Within DFT (r2SCAN), monoclinic BiLa$_3$Pb$_4$O$_{14}$ (C2, no. 5) is found to have an electrons per atom (filled shells, Pb 6s) of 0.9, a band centre from the valence band top (filled shells, Pb 6s) of -6.77 eV, an electrons per atom (filled shells, Pb 6p) of 0.9, a band centre from the valence band top (filled shells, Pb 6p) of -3.20 eV, an electrons per atom (filled shells, La 5d) of 1.1 and a band centre from the valence band top (filled shells, La 5d) of -2.22 eV.
Within DFT (r2SCAN), hexagonal ZnBaSi (P6$_3$/mmc, no. 194) is found to have a bulk modulus of 48 GPa.